| crystal | system | theory | remark | Si-H bond length within the adsorbate [Å] | Si-Si bond length within the adsorbate [Å] |
|---|---|---|---|---|---|
| Si2H6 adsorbed on the Si-terminated Mo3Si(110) surface pre-covered by 14.8 F nm⁻² | periodic surface cell of 1.35 square nanometres | rev-vdW-DF2 | the surface itself rearranges; the layer rearranges into a lower form than its reference; it may split as it lands; may include a further rebuilding of the surface | 1.49 | 2.35 |